## BeAlB4 in P6/mmm, (0001) surface
r2SCAN results
E_vac − EF: 3.00 eV

## Sr3Bi2O in Pbam, (110) surface
r2SCAN+rVV10 results
E_vac − EF: 3.73 eV

## cubic YB₁₂ (yttrium dodecaboride) in Fm3̄m, cubic, (331) slab
r2SCAN results
E_vac − EF: 3.90 eV
observed: YB12 (Fm-3m): work function = 4.6 eV

## trigonal Y₃NiRh₂ intermetallic in P3̄m1, trigonal, (011̄1) slab, spin polarisation off
r2SCAN results
E_vac − EF: 3.10 eV

## CrNi in P4/mmm, (101) surface
r2SCAN results
E_vac − EF: 4.69 eV

## orthorhombic TiPdPb intermetallic in Pnma, orthorhombic, (001) slab
PBEsol results
E_vac − EF: 4.12 eV

## cubic Li₂TlAl intermetallic in F4̄3m, cubic, (110) slab
r2SCAN results
E_vac − EF: 4.00 eV

## WB in P-6m2, (11-20) surface
r2SCAN results
E_vac − EF: 4.07 eV

## cubic TaMn intermetallic in Pm3̄m, cubic, (211) slab, spin polarisation off
PBEsol results
E_vac − EF: 3.97 eV

## orthorhombic GdMnCu₄ intermetallic in Cmmm, orthorhombic, (201) slab
r2SCAN results
E_vac − EF: 3.69 eV

## tetragonal barium gallium oxide Ba₃GaO₅ in I4/mcm, tetragonal, (111) slab
r2SCAN results
E_vac − EF: 3.73 eV

## tetragonal HfCu intermetallic in P4/nmm, tetragonal, (110) slab
r2SCAN results
E_vac − EF: 4.29 eV

## orthorhombic Ca₅Sm₂Rh intermetallic in Cmcm, orthorhombic, (061) slab
PBEsol results
E_vac − EF: 2.74 eV

## CoTe in P4/nmm, (001) surface
r2SCAN results
E_vac − EF: 4.56 eV

## CuAu-type MgIn, (100) slab
r2SCAN+rVV10 results
E_vac − EF: 3.96 eV

## cobalt triantimonide skutterudite, (100) slab, spin polarisation off
r2SCAN results
E_vac − EF: 4.68 eV

## tetragonal tin sulfide Sn₄S₅ in I4/m, tetragonal, (211) slab
r2SCAN+rVV10 results
E_vac − EF: 4.32 eV

## PaAu2Sn in I4/mmm, (102) surface
r2SCAN results
E_vac − EF: 3.94 eV

## monoclinic OsGe₂ (osmium digermanide) in C2/m, monoclinic, (111) slab
r2SCAN results
E_vac − EF: 4.84 eV

## tetragonal Hf₄Si₃AsTe₄ in P4̄2m, tetragonal, (001) slab
PBEsol results
E_vac − EF: 4.58 eV

## W3Mo in Pm-3n, (111) surface
r2SCAN results
E_vac − EF: 4.27 eV

## orthorhombic cesium rubidium gold oxide CsRb₈AuO in Cmcm, orthorhombic, (010) slab
r2SCAN results
E_vac − EF: 1.97 eV

## IrAlSi in Cmce, (221) surface
r2SCAN results
E_vac − EF: 4.65 eV

## full-Heusler Co₂MnAl, (110) slab
r2SCAN results
E_vac − EF: 4.73 eV

## tetragonal bismuth indium telluride BiIn₃Te₄ in I4/mmm, tetragonal, (101) slab
r2SCAN+rVV10 results
E_vac − EF: 4.39 eV

## Cr2AlSi3 in P4mm, (110) surface
r2SCAN results
E_vac − EF: 4.61 eV

## ErGa6 in P4/nbm, (212) surface
r2SCAN results
E_vac − EF: 4.28 eV

## tetragonal molybdenum ruthenium silicide Mo₄RuSi₃ in I4/mcm, tetragonal, (211) slab
r2SCAN results
E_vac − EF: 4.69 eV

## Nb2RhC in R-3m, (10-14) surface
PBEsol results
E_vac − EF: 4.20 eV

## TaAlSi in Cmcm, (010) surface
r2SCAN results
E_vac − EF: 4.10 eV

## tetragonal PtBe₂ intermetallic in I4/mmm, tetragonal, (110) slab
r2SCAN results
E_vac − EF: 5.41 eV

## tetragonal zirconium niobium tin hydride ZrNb₂SnH₆ in I4/mmm, tetragonal, (001) slab
r2SCAN results
E_vac − EF: 5.00 eV